Hf₄SiN₂ in Cmcm, No. 63 was studied in DFT-r2SCAN, where its G-modulus equals 109 GPa and its Young's modulus E equals 277 GPa.
LuNi₄B in P6/mmm, No. 191 was studied in r2SCAN+rVV10, where its G-modulus equals 90 GPa and its Young's modulus E equals 233 GPa.
Within DFT-r2SCAN, NiAs-type titanium monoantimonide in P6₃/mmc, No. 194 is found to have a G-modulus of 48 GPa and a Young's modulus E of 122 GPa.
Within r2SCAN+rVV10, DyBiTe in P4/nmm, No. 129 is found to have a G-modulus of 36 GPa and a Young's modulus E of 91 GPa.
Sc4Ni2Hg5 in P2/m was studied in DFT-r2SCAN, where its G-modulus equals 34 GPa and its Young's modulus E equals 89 GPa.
Ag₂ZnIn₂S₅ in I-42d, No. 122 was studied in DFT-r2SCAN, where its G-modulus equals 18 GPa and its Young's modulus E equals 49 GPa.
Within DFT-PBEsol, NiAs-type titanium(II) sulfide is found to have a G-modulus of 100 GPa and a Young's modulus E of 246 GPa.
Within DFT-r2SCAN, Ca₃Ag₅ in P-62m, No. 189 is found to have a G-modulus of 20 GPa and a Young's modulus E of 52 GPa.
Ca₁₂PdV₇O₃₂ in P1, No. 1 was studied in DFT-r2SCAN, where its G-modulus equals 37 GPa and its Young's modulus E equals 98 GPa.
Within DFT-r2SCAN, barium tellurate in P2₁/c, No. 14 is found to have a G-modulus of 29 GPa and a Young's modulus E of 73 GPa.
Ti11O18 in P1 was studied in DFT-r2SCAN, where its G-modulus equals 84 GPa and its Young's modulus E equals 223 GPa.
Within DFT-r2SCAN, Gd2ZrO5 in Cmcm is found to have a G-modulus of 44 GPa and a Young's modulus E of 120 GPa.
Ba₂Pb(AsO₄)₂ in R-3m, No. 166 was studied in DFT-r2SCAN, where its G-modulus equals 36 GPa and its Young's modulus E equals 95 GPa.
Within DFT-r2SCAN, La₃Cu₄Ga₄ in Immm, No. 71 is found to have a G-modulus of 24 GPa and a Young's modulus E of 66 GPa.
Within r2SCAN+rVV10, Ta₆W₅Rh in Immm, No. 71 is found to have a G-modulus of 109 GPa and a Young's modulus E of 288 GPa.
SmCoB in P4/nmm was studied in DFT-r2SCAN, where its G-modulus equals 53 GPa and its Young's modulus E equals 132 GPa.
RbPbAsO4 in P21/m was studied in DFT-r2SCAN, where its G-modulus equals 8 GPa and its Young's modulus E equals 20 GPa.
Ti₂AsPo₂ in R-3m, No. 166 was studied in r2SCAN+rVV10, where its G-modulus equals 24 GPa and its Young's modulus E equals 60 GPa.
BiOS in Cmce, No. 64 was studied in DFT-r2SCAN, where its G-modulus equals 33 GPa and its Young's modulus E equals 87 GPa.
Within r2SCAN+rVV10, Y₅Ir₂Te₂ in Cmce, No. 64 is found to have a G-modulus of 31 GPa and a Young's modulus E of 81 GPa.
Within r2SCAN+D4, BiB₁₅Se₁₆ in Cm, No. 8 is found to have a G-modulus of 25 GPa and a Young's modulus E of 63 GPa.